Task: estimate the PBEsol result for ZrTiO4 in I41md (at 9 GPa).
Answer: static permittivity 97
Measurements on ZrTiO4 (disordered (high-temperature form), Pbcn) at ambient pressure find a static permittivity of 42.4 (ceramic, at 8.3 GHz, 94% dense, quenched, cation-disordered).

Q: What does PBEsol give for LiZrIrSi in F-43m?
A: The static permittivity is 28.

Q: What does PBEsol give for RbAuF6 in R-3?
A: The static permittivity is 5.

Q: What does PBEsol give for rock salt RbF in Fm-3m (-1% uniaxial strain along [001])?
A: The static permittivity is 7.
Experiment gives unstrained RbF (Fm-3m) a static permittivity of 6.48 (290 K).

Task: estimate the LDA result for CsH in Pm-3m (+3% biaxial strain in the (111) plane).
Answer: static permittivity 14

Q: What does PBEsol give for CsGeF3 in R3c?
A: The static permittivity is 7.

Q: What does PBEsol give for CaC2 in P-1 (started as P-1 (form 1))?
A: The static permittivity is 10.

Task: estimate the PBEsol result for LiNO3 in R-3c (+1.5% uniaxial strain along [1-100]).
Answer: static permittivity 7

Q: What does PBEsol give for Sr2LuAsO6 in C2/m?
A: The static permittivity is 20.

Task: estimate the r²SCAN+D3(BJ) result for C16H22S8 in P-1 (remark: doubtful).
Answer: static permittivity 4

Q: What does PBEsol give for wurtzite AlAs in P63mc (+1% uniaxial strain along [0001])?
A: The static permittivity is 12.
As measured, unstrained AlAs (F-43m) has a static permittivity of 10.06 (300 K).

Q: What does PBEsol give for Ca3SeTe2 in P-3m1?
A: The static permittivity is 13.

Task: estimate the PBEsol result for Si2CO6 in C2 (+1.5% biaxial strain in the (001) plane).
Answer: static permittivity 6

Q: What does PBEsol give for ordered Na0.5Li0.5NbS2 in P-3m1?
A: The static permittivity is 14.

Q: What does r2SCAN give for ordered Hg0.25Zn0.75S in P3m1 (+1% biaxial strain in the (0001) plane) (remark: doubtful)?
A: The static permittivity is 11.

Q: What does PBEsol give for BaPdO3 in P63mc?
A: The static permittivity is 15.